Crystal; Symmetry; Theory; Result
CdZnTe2; P3m1; r²SCAN+rVV10 shifted to the HSE06 gap; "refractive index at 589 nm (E ⊥ c) 2.94; refractive index at 589 nm for light polarized along c 3.08"
trigonal Ba1 F6 Rb1 V1; P3m1, no. 156; r²SCAN+U shifted to the HSE06 gap; "refractive index at 589 nm (E ⊥ c) 1.57; refractive index at 589 nm for light polarized along c 1.54"
hexagonal K1 P1 Sn1; P63mc, no. 186; r²SCAN+rVV10 shifted to the HSE06 gap; "refractive index at 589 nm (E ⊥ c) 3.57; refractive index at 589 nm for light polarized along c 3.10"
rhombohedral Fe1 Mn2 O24 P6 Ti3; R3, no. 146; r²SCAN+U shifted to the HSE06 gap; "refractive index at 589 nm (E ⊥ c) 1.89; refractive index at 589 nm for light polarized along c 1.86"
orthorhombic Sr2Fe2F10·H2O; Cmce, no. 64; r²SCAN+U shifted to the HSE06 gap; "refractive index at 589 nm for light polarized along a 1.56; nb(589 nm) 1.53; refractive index at 589 nm for light polarized along c 1.53"
triclinic B2 Ba1 Ni1 O5; P1, no. 1; r²SCAN+U shifted to the HSE06 gap; "real part of the refractive index at 589 nm with the electric field 26° off the a axis 1.66; RI at 589 nm (55° from the c axis) 1.74; 589 nm refractive index along an indicatrix axis inclined at 34° to b 1.76"
rhombohedral Br1 P1 Sr1 Zn1; R-3m, no. 166; r²SCAN+rVV10 shifted to the HSE06 gap; "refractive index at 589 nm (E ⊥ c) 2.73; refractive index at 589 nm for light polarized along c 2.50"
orthorhombic Cr1 In2 O8 W1; Cmmm, no. 65; r²SCAN+U shifted to the HSE06 gap; "refractive index at 589 nm for light polarized along a 2.55; nb(589 nm) 2.09; refractive index at 589 nm for light polarized along c 2.35"
rhombohedral Np1 O12 Sc6; R-3, no. 148; r²SCAN shifted to the HSE06 gap; "refractive index at 589 nm (E ⊥ c) 2.13; refractive index at 589 nm for light polarized along c 2.07"
rhombohedral Bi1 Cl6 Li2 Tl1; R-3, no. 148; r²SCAN+rVV10 shifted to the HSE06 gap; "refractive index at 589 nm (E ⊥ c) 1.95; refractive index at 589 nm for light polarized along c 1.96"
monoclinic Nb2 P1 Rb1 Se10; Pc, no. 7; r²SCAN+rVV10 shifted to the HSE06 gap; "index of refraction at 589 nm approximately perpendicular to the bc-plane 2.76; nb(589 nm) 3.04; RI at 589 nm (7° from the c axis) 3.11"
Fr2Ga2As2O; C2/m; r²SCAN+rVV10 shifted to the HSE06 gap; "real part of the refractive index at 589 nm with the electric field 21° off the a axis 2.57; RI at 589 nm (11° from the c axis) 2.93; nb(589 nm) 3.41"
monoclinic As1 Cu1 O4; C2/m, no. 12; r²SCAN+rVV10 shifted to the HSE06 gap; "real part of the refractive index at 589 nm with the electric field 49° off the a axis 1.89; RI at 589 nm (17° from the c axis) 3.18; nb(589 nm) 3.20"
triclinic C11H20N2O4; P-1, no. 2; r²SCAN+rVV10 shifted to the HSE06 gap; "589 nm refractive index along an indicatrix axis inclined at 42° to b 1.63; real part of the refractive index at 589 nm with the electric field 25° off the a axis 1.64; RI at 589 nm (31° from the c axis) 1.66"
orthorhombic C7H7CuINO; P212121, no. 19; r²SCAN+rVV10 shifted to the HSE06 gap; "refractive index at 589 nm for light polarized along a 1.83; nb(589 nm) 2.21; refractive index at 589 nm for light polarized along c 2.27"
Rb2Li2CeS4; C2/m; r²SCAN+rVV10 shifted to the HSE06 gap; "RI at 589 nm (9° from the c axis) 2.17; index of refraction at 589 nm approximately perpendicular to the bc-plane 2.38; nb(589 nm) 2.39"
monoclinic Br4 Cd1 Cs1 Rb1; P21/m, no. 11; r²SCAN+rVV10 shifted to the HSE06 gap; "real part of the refractive index at 589 nm with the electric field 37° off the a axis 1.76; nb(589 nm) 1.76; RI at 589 nm (15° from the c axis) 1.78"
Cu2CoBr4; I-42m; r²SCAN+U+rVV10 shifted to the HSE06 gap; "refractive index at 589 nm (E ⊥ c) 2.16; refractive index at 589 nm for light polarized along c 2.24"
orthorhombic C16H8S3; Pmn21, no. 31; r²SCAN+rVV10 shifted to the HSE06 gap; "refractive index at 589 nm for light polarized along a 2.72; nb(589 nm) 2.21; refractive index at 589 nm for light polarized along c 1.79"
trigonal F6 In1 Li1 Si1; P312, no. 149; r²SCAN shifted to the HSE06 gap; "refractive index at 589 nm (E ⊥ c) 1.60; refractive index at 589 nm for light polarized along c 1.55"
triclinic Cr1 Fe3 Mn2 O24 P6; P1, no. 1; r²SCAN+U shifted to the HSE06 gap; "RI at 589 nm (63° from the c axis) 1.85; real part of the refractive index at 589 nm with the electric field 18° off the a axis 2.07; RI at 589 nm (27° from the c axis) 2.68"
triclinic C17H10Br2O4S; P-1, no. 2; r²SCAN+rVV10 shifted to the HSE06 gap; "589 nm refractive index along an indicatrix axis inclined at 30° to b 1.75; real part of the refractive index at 589 nm with the electric field 20° off the a axis 1.99; RI at 589 nm (19° from the c axis) 2.11"
monoclinic F1 O4 P1 Zn2; C2/c, no. 15; r²SCAN shifted to the HSE06 gap; "index of refraction at 589 nm approximately perpendicular to the bc-plane 1.68; nb(589 nm) 1.69; RI at 589 nm (7° from the c axis) 1.69"
FrCr(CO3)2; R-3; r²SCAN+U shifted to the HSE06 gap; "refractive index at 589 nm (E ⊥ c) 1.83; refractive index at 589 nm for light polarized along c 1.62"
monoclinic Ca1 O7 V2 Zr1; C2, no. 5; r²SCAN+U shifted to the HSE06 gap; "nb(589 nm) 2.07; RI at 589 nm (26° from the c axis) 2.08; real part of the refractive index at 589 nm with the electric field 16° off the a axis 3.07"
triclinic C22H24N2O6; P-1, no. 2; r²SCAN+rVV10 shifted to the HSE06 gap; "real part of the refractive index at 589 nm with the electric field 50° off the a axis 1.57; real part of the refractive index at 589 nm with the electric field 40° off the a axis 2.00; RI at 589 nm (23° from the c axis) 2.16"
monoclinic O6 Pa1 Pb2 Sc1; C2/m, no. 12; r²SCAN shifted to the HSE06 gap; "RI at 589 nm (4° from the c axis) 2.39; nb(589 nm) 2.40; index of refraction at 589 nm approximately perpendicular to the bc-plane 2.47"
monoclinic Dy1 H2 O4 Tm1; Pm, no. 6; r²SCAN shifted to the HSE06 gap; "refractive index at 589 nm normal to the ab plane 1.82; nb(589 nm) 1.87; refractive index at 589 nm for light polarized along a 1.87"
Sr2Ca(PO4)2; R-3m; r²SCAN shifted to the HSE06 gap; "refractive index at 589 nm (E ⊥ c) 1.72; refractive index at 589 nm for light polarized along c 1.73"
ZnSeO3; Pbca; r²SCAN shifted to the HSE06 gap; "refractive index at 589 nm for light polarized along a 1.93; nb(589 nm) 1.96; refractive index at 589 nm for light polarized along c 1.81"
orthorhombic Mo1 O4 Ta1; Cmmm, no. 65; r²SCAN+U shifted to the HSE06 gap; "refractive index at 589 nm for light polarized along a 2.75; nb(589 nm) 2.30; refractive index at 589 nm for light polarized along c 2.56"
monoclinic SrPb2Br6·5H2O; C2/c, no. 15; r²SCAN shifted to the HSE06 gap with spin–orbit coupling; "nb(589 nm) 2.05; index of refraction at 589 nm approximately perpendicular to the bc-plane 2.07; RI at 589 nm (6° from the c axis) 2.09"